Computed values

According to r²SCAN, TiO2 (titanium(IV) oxide) in P4_2/mnm (rutile-type structure, in tension along [110], other stresses relaxed) has a distance between the Ti-O neighbours that the load stretches most (at 0% tensile strain) of 1.981 Å.
At the r²SCAN+rVV10 level, the etch step (*C)2(*CH)CH + H(g) → (*C)(*CH)CH2 + *C• (H• breaking the C-C back bond) on diamond(100)-(2×1), with one H on each dimer atom (1.01 nm² cell) shows a length of the new C-H bond in the product of 1.10 Å.
According to r²SCAN, the C-N pair (C off-centre on a vacant Ni site and N off-centre on a vacant Ni site) in NiSi in Pnma (MnP type structure, 96-site supercell, 2.58 Å apart, on lattice sites 2.65 Å apart, sharing no host neighbours, C beside 3 Si and 1 Ni, N beside 3 Si) has a change in the relaxation volume on pairing of -0.4 Å³, a largest displacement of a host atom of 0.57 Å, a Bader charge of C of -2.31 e, a shortest C-Si distance of 1.83 Å, a displacement of C off the lattice site of 1.09 Å and a Bader charge of N of -2.24 e.
At the r²SCAN+rVV10 level, the reaction O-H* + Sn(iPr)(NMe2)3 → O-Sn(iPr)(NMe2)2* + HNMe2 (first ligand exchange) on hydroxylated α-Al2O3(0001), with 15.3 bridging OH per nm² (1.37 nm² cell) (remark: the saddle may be that of another motion; charges from the smooth valence density) shows a Bader charge of the reacting H atom at the transition state of 0.59 e, a Bader charge of the reacting Sn atom at the transition state of 1.88 e and a Bader charge of the reacting N atom at the transition state of -1.25 e.
According to r²SCAN molecular dynamics, one impact of a neutral 50 eV Kr atom on surface-fluorinated monoclinic HfO2(-111) (F areal density 18.3 nm⁻²) (incident along the normal, aimed at a point 0.1 Å from the highest Hf atom, on a line that passes 0.54 Å from F 1.8 Å above the top and 0.10 Å from Hf at the top, slab at 0 K, depths below the host's highest atom, negative above it) (remark: one trajectory, not a mean) has a kinetic energy of the projectile (at 43.8 fs) of 5.79 eV, a kinetic energy of the projectile (at 55 fs) of 2.33 eV, a kinetic energy of the projectile (at 102.1 fs) of 3.48 eV, a kinetic energy of the projectile (at 125.1 fs) of 3.94 eV, a kinetic energy of the projectile (at 144.7 fs) of 4.17 eV and a kinetic energy of the projectile (at 186 fs) of 4.24 eV.
At the PBEsol on r²SCAN geometries level, an Nb atom inserted into amorphous Ru80P20 (relaxed from the largest voids, mean over sites) (remark: not checked against measurements; a learned potential made the glass; other atoms move most in some hops) shows a solution energy at the easiest hop's saddle (against bulk Nb) of 1.18 eV.
At the r²SCAN+rVV10 level, the etch step (*CH2)SiF(CH3)2 + HCl(g) → *CH3 + SiClF(CH3)2(g) (HCl breaking the last Si-C back bond) on α-cristobalite SiO2 cut along the (101) plane and hydroxylated to 4.9 Q³ Si–OH groups per nm² (1.63 nm² cell) shows a highest occupied level of the slab (before the step, relative to vacuum) of -7.63 eV, a lowest unoccupied level of the slab (before the step, relative to vacuum) of -1.11 eV and a change in the cell's outward dipole (at the transition state, from the surface before the step) of -0.37 e Å.
At the r²SCAN level, Nb diffusion in fcc Ir (bulk) (remark: this method missed its lab check) shows an energy of the substitutional Nb above the most stable state of Nb there of 0.00 eV and an energy of the pair of substitutional Nb and a vacancy on Ir sites above the most stable state of Nb there of 1.54 eV.
At the GGA-PBEsol level, BaZrO3 perovskite with 2 Er on Zr sites and 1 oxygen vacancy per 8 f.u. (lowest arrangement found, stress-free, space group Pmm2) (remark: not checked against measurements) shows a lowest zone-center optical phonon (39-atom cell, no LO-TO splitting) of 39 cm-1 and a highest zone-center optical phonon (39-atom cell, no LO-TO splitting) of 773 cm-1.
At the r²SCAN level, an O atom (bonded to 2 In and 2 Ga; 3.98 Å from the defect) at interstitial H (charge -1; as H on metal; nearest metals Ga at 1.7 Å, In at 2.1 Å, In at 2.1 Å, In at 2.9 Å and Ga at 3.2 Å) in amorphous phase of In-Ga-Zn-O with 3:2:1 cation stoichiometry (remark: not checked against measurements; a learned potential made the glass; usually not the lowest form at this charge; without the cell's charged background, about 0.2 eV higher per unit of positive charge; with the core hole its sign may differ) shows an initial-state O 1s binding-energy shift (relative to its element's mean in the defect-free film) of 0.65 eV and an initial-state O 1s binding-energy shift (relative to the same atom without the defect) of 0.03 eV.
According to r²SCAN, O-site S in HfZrO4 (hafnium zirconate) in Pc (on the O site with 2 Hf + 2 Zr neighbours at a mean 2.19 Å, net spin 0 μB at charge +4 and 1 μB at charge +3, in a metastable form at charge +3) (remark: it has rearranged away from the named sites; one charge is never the lowest (negative U); this method missed its lab check) has a transition level above valence band (+4/+3) of 1.94 eV and a transition level below conduction band (+4/+3) of 2.53 eV.
According to RPBE, Mo diffusion along the symmetric tilt grain boundary of hcp Ru with boundary plane (10-13) and tilt axis [1-210] (remark: the same calculation in r2SCAN missed its lab check) has an energy of the substitutional Mo above the most stable state of Mo there of 0.00 eV and an energy of the pair of substitutional Mo and a vacancy on Ru sites above the most stable state of Mo there of 1.88 eV.
At the r²SCAN+rVV10 level, zinc blende Zn0.67Mg0.33O with S on 4.17% of the anion sites (stress-free, one quasi-random Zn32Mg16O46S2 cell) shows a volume per cation site of 23.92 Å³.
At the ωB97X-D3(BJ) level, the gas-phase protolysis MoHCl4 + H2 → MoH2Cl3 + HCl shows an activation entropy at 298 K and 1 bar (from separated reactants, doublet path) of -121.2 J/(mol K) and a zero-point contribution to the activation enthalpy (from separated reactants, doublet path) of 10.5 kJ/mol.
At the r²SCAN level, a Pd interstitial defect in LiNbO3-type lithium metatantalate (remark: the spin is unsure; a lower state may be missing; the guest may have taken a host atom's site) shows a local moment on the Pd atom (charge +2, in its PAW sphere) of 1.33 μB and a local moment on the Pd atom (charge +1, in its PAW sphere) of 0.78 μB.
At the LAK on r²SCAN geometries level, α-Ga2O3 (R-3c) with Ce at 3.12% of the Ga positions and a dopant density of 1.3 × 10²¹ /cm³ (periodic array of neutral dopants, at the undoped r2SCAN lattice, no spin-orbit coupling) (remark: the same calculation in HSE06 missed its lab check; dopant states pin the Fermi level, so the carrier count is an estimate) shows an optical effective mass (undoped host with as many electrons in rigid bands) of 0.291 m_e and a unscreened plasma energy (undoped host with as many electrons in rigid bands) of 0.656 eV.
At the PBEsol on HSE06 geometries level, O-site S in monoclinic gallium sesquioxide (charge +3, spin 1/2, on the O site with 3 Ga at a mean 1.91 Å, about C1 symmetry, nucleus: O with 3 Ga at 1.85 to 1.97 Å, 2.82 Å from the atom with the most spin) (remark: this charge is never the stable one) shows an isotropic ¹⁷O hyperfine coupling a of -9.29 MHz, an axial ¹⁷O hyperfine coupling b (A∥ = a + 2b) of -9.85 MHz, a quadrupole coupling eQVzz/h of ¹⁷O of 5.78 MHz and a net spin on the atom (in its Voronoi cell) of 0.062 electrons.
At the r²SCAN+rVV10 level, a surface F atom (bonded to 2 Al; 0.3 Å below the adsorbate-free surface's top heavy atom; one of 2 alike) beside reacted CF2 (split into C (on Al and N) and 2 × F (on Al)) on AlN(0001) slab with three F adatoms per four first-layer Al atoms (coverage 1.00 per nm²) (remark: the slab has an unscreened polarization field; other products may be lower) shows a shortest bond length F-Al of 1.76 Å and a longest bond length F-Al of 1.94 Å.
According to HISS, a vacant O site complexed with Zn-site In in ZnO (zinc monoxide) (net spin 0 μB at charge +3 and 1 μB at charge +2, in a metastable form at charge +3) (remark: one charge is never the lowest (negative U); the pair isn't bound at some charges; such values missed their lab check) has a vertical emission energy if radiative (electron capture at charge +3) of 0.89 eV and a vertical photoionization energy (hole release from charge +3) of 2.57 eV.
According to r²SCAN, an extra Co atom in amorphous Ge2As3Se5 (charge +1, mean over cells) (remark: a learned potential made the glass) has a Bader charge of Co (at the transition state of migration) of 0.51 e, a net spin moment (at the transition state of migration) of 2 μB, a distance from Co to its nearest atom (at the transition state of migration) of 2.29 Å and a strain energy of the glass (at the transition state of migration) of 0.56 eV.
At the r²SCAN ΔSCF on r²SCAN+rVV10 geometries level, a C atom (bonded to 3 H and S) of intact adsorbed MeSH on clean (-111) face of ZrO2 in the monoclinic phase (coverage 0.75 per nm²) (remark: its lab check passed, but had no case like this; at best metastable, as a reacted form is lower) shows a core-level C 1s binding energy (from the vacuum level of the adsorbate-free surface, calibrated to one measured line) of 290.88 eV.
At the HSE06-D3(BJ)//r²SCAN+rVV10 level, the reaction CH3* → CH3(g) (desorption of a radical) at a surface Ga atom on otherwise unpassivated GaP(110) surface (a neighbouring P bears nothing, 1.25 nm² cell) (remark: not checked against measurements) shows a desorption energy of 1.33 eV.
At the rev-vdW-DF2 level, SiH3CH3(ads) → SiH2CH3(ads) + H(ads) on Si-terminated IrSi(011), axes b < a < c, at an F precoverage of 5.1 nm⁻² (1.57 nm² cell) (remark: not checked against measurements; it may split as it lands) shows a reaction energy (each species adsorbed separately) of -1.62 eV.
At the r²SCAN ΔSCF level, an O atom (neighbours Ga at 1.81 Å (which has 4 O), Zn at 2.06 Å (3 O), In at 2.44 Å (6 O), In at 2.44 Å (6 O); 3.13 Å from the defect) at an O vacancy with one H 2.1 Å away (charge -1; as H on metal; the missing O was bonded to 3 In and 1 Zn; the metals nearest to the vacant site are Zn at 1.7 Å, In at 1.7 Å, In at 2.1 Å, In at 2.6 Å and Zn at 3.6 Å) in amorphous phase of In-Ga-Zn-O with 2:1:2 cation stoichiometry (remark: not checked against measurements; a learned potential made the glass; it may ionize in a larger cell; metals trap two of the electrons, and in HSE06 such forms are almost never as stable as charge +1; without the cell's charged background, about 0.2 eV higher per unit of positive charge) shows a core-level O 1s binding-energy shift (relative to its element's mean in the defect-free film) of 0.11 eV.